DFT results

SrIrNiP2 (space group I-4m2), using the CaIrNiP2 cell parameters by r2SCAN -> ρλ along the c-axis 12.90 10⁻¹⁶ Ω m²
HfW2C3 (space group P-3m1), using the HfNb2C3 cell parameters by PBEsol -> ρλ along the c-axis 9.461 10⁻¹⁶ Ω m²
PdNiSi (space group P4/nmm), using the PdNiGe cell parameters by r2SCAN -> ρλ along the c-axis 31.63 10⁻¹⁶ Ω m²
MgIrNi2C (space group P4/mmm) by r2SCAN -> ρλ along the c-axis 10.11 10⁻¹⁶ Ω m²
LaRu2Si2B (space group P4/mmm), using the LaRu2Al2B cell parameters by PBEsol -> ρλ along the c-axis 12.56 10⁻¹⁶ Ω m²
YTi2Ge2 (space group I4/mmm) by PBEsol -> ρλ along the c-axis 10.98 10⁻¹⁶ Ω m², Poisson's ratio (Voigt–Reuss–Hill average) 0.289, vL (polycrystal) 5.446 km s⁻¹, polycrystalline shear wave velocity 2.968 km s⁻¹, elastic-constant Debye temperature TD 371.9 K
CaCu2Al3 (space group P6/mmm) by r2SCAN -> ρλ along the c-axis 15.00 10⁻¹⁶ Ω m²
dihafnium nitride (Hf2N) (space group R-3m) by r2SCAN -> ρλ along the c-axis 7.892 10⁻¹⁶ Ω m², E − E(P-3m1) 104.6 meV per atom
ZrIr2In (space group P4/mmm) by r2SCAN -> ρλ along the c-axis 6.694 10⁻¹⁶ Ω m²
Y2HfN3 (space group I4/mmm) by r2SCAN -> ρλ along the c-axis 16.75 10⁻¹⁶ Ω m²
YHfAu4 (space group P4/mmm) by r2SCAN -> ρλ along the c-axis 58.27 10⁻¹⁶ Ω m²
NbV2Pd3 (space group P4/mmm) by r2SCAN -> ρλ along the c-axis 8.162 10⁻¹⁶ Ω m²
PtAl4Si (space group P4/mmm) by r2SCAN -> ρλ along the c-axis 20.26 10⁻¹⁶ Ω m²
TiRuWN3 (space group P-6) by r2SCAN -> ρλ along the c-axis 7.933 10⁻¹⁶ Ω m²
TaPd2P2 (space group P-3m1) by r2SCAN -> ρλ along the c-axis 10.63 10⁻¹⁶ Ω m²
CaAgGa3 (space group I-4m2), using the CaMgGa3 cell parameters by r2SCAN -> ρλ along the c-axis 15.76 10⁻¹⁶ Ω m²
Hf3RhCu2 (space group P4/mmm) by r2SCAN -> ρλ along the c-axis 11.69 10⁻¹⁶ Ω m²
LaRu2Ge2 (space group I4/mmm) by r2SCAN -> ρλ along the c-axis 10.47 10⁻¹⁶ Ω m²
Mg4AgCu (space group I422) by r2SCAN -> ρλ along the c-axis 12.49 10⁻¹⁶ Ω m²
BaRh2As (space group R-3m), on the lattice of BaRh2Sb by r2SCAN (remark: doubtful) -> ρλ along the c-axis 308.3 10⁻¹⁶ Ω m²
Ni3InAl2 (space group P4/mmm) by r2SCAN -> ρλ along the c-axis 15.02 10⁻¹⁶ Ω m²
Zn2GaAl2 (space group I4/mmm) by PBEsol -> ρλ along the c-axis 15.49 10⁻¹⁶ Ω m²
Zr4NiSn (space group I422), using the Zr4NiGe cell parameters by r2SCAN -> ρλ along the c-axis 15.03 10⁻¹⁶ Ω m²
HfCuGe (space group P63/mmc) by PBEsol -> ρλ along the c-axis 10.37 10⁻¹⁶ Ω m²